## Ti2NbRh3 (P4/mmm)
optB86b-vdW results
D(E) averaged from about 0.4 eV below to about 0.4 eV above EF: 0.989 states/eV per atom